DFT results

Within PBEsol+DMFT, trigonal HfZrVS₆ (P312) is found to have a largest long-lived d-shell local moment in the paramagnetic state of 1.092 μB, a largest unscreened (instantaneous) d-shell local moment of 1.922 μB and a quasiparticle mass renormalization of 1.987.
Within MS0, BaAgNiF6 (C2) is found to have a net magnetic moment μ of 0.11 μ_B/atom.